Computed values

Task: estimate the HSE06 hybrid DFT result for a P atom occupying an O lattice site in indium gallium zinc oxide (#10) (with an ordered cation distribution, O site with local environment 2 Ga + 2 Zn, mean neighbour distance 2.03 Å, net spin moment 0 μB when the charge is +1 and 1 μB when it is 0, in a metastable geometry when it is +1) (remark: one charge is never the lowest (negative U); one vibration describes it poorly; from an extrapolated curve; such values missed their lab check).
Answer: Huang Rhys factor (charge 0, from the geometry of charge +1) 120

Task: estimate the HISS result for N on O's site in monoclinic HfO2 (P21/c) (on the O site with 3 Hf neighbours at a mean 2.08 Å, net spin 0 μB at charge +3 and 1 μB at charge +2, in a metastable form at charge +2) (remark: one charge is never the lowest (negative U); a lower electronic state was found; one vibration describes it poorly; such values missed their lab check).
Answer: Huang Rhys factor (charge +3, from the geometry of charge +2) 33, effective phonon energy (charge +3, along the +3/+2 configuration coordinate) 68 meV, Huang Rhys factor (charge +2, from the geometry of charge +3) 130 and effective phonon energy (charge +2, along the +3/+2 configuration coordinate) 33 meV